Calculated properties

crystal	system	functional	entropy minus the summed entropies of the isolated reactants, all at 1 bar and 298 K [J/(mol K)]	Σq_Hirshfeld (atoms of reactant 1) [e]
pre-reaction complex for the gas-phase reaction HCl + Si(O)(OSiH3)2 → SiCl(OH)(OSiH3)2	singlet; second reactant: a molecular model of a silanone, which is an Si=O; surface modeled: silica	ωB97X-D3(BJ)	-120.4	-0.10